OH-terminated α-cristobalite SiO2(101) bearing 4.9 single Si–OH groups per square nanometer, C atom (in C2H5F4W; bonded to 2 H, C and W) of the adsorbed product of the step O-WF5* + BEt3 → O-WEtF4* + BEt2F (earlier: WF6 binds at O-H and loses F as HF), adsorption density 0.61 nm⁻² | PBEsol ΔSCF on r2SCAN+rVV10 geometries (remark: its lab check passed, but had no case like this; the product may have lower forms) | EB(C 1s) (adsorbate-free surface E_vac = 0, calibrated to one experimental line) 289.99 eV